DFT results

RPBE ΔSCF on r2SCAN+rVV10 geometries predicts that an S atom (bonded to 3 O and C) of intact adsorbed MeSO3H on Mo(110) with half a monolayer of O adsorbed at three-fold hollows in a (2×1) pattern (coverage 0.89 per nm²) (remark: not checked against measurements; at best metastable, as a reacted form is lower) has a core-level S 2p3/2 binding-energy shift (relative to S bonded to 3 O and C in gaseous MeSO3H, after adding the adsorbate-free surface's work function) of -1.25 eV.